Calculated properties

Compound & Space group & Method & Remark & Enthalpy of mixing ΔH$_{mix}$ from the C2/m end members HgPb$_{2}$Cl$_{4}$ and HgPb$_{2}$I$_{4}$ [meV per atom] \\
\hline
HgPb$_{2}$ICl$_{3}$ & Cm, No. 8 & vdW-DF-cx & doubtful: it includes the strain energy of another functional's geometry & -2.340 \\
HgPb$_{2}$I$_{3}$Cl & Cm, No. 8 & HISS & doubtful: the cell and its end members may not have kept one structure & 7.595 \\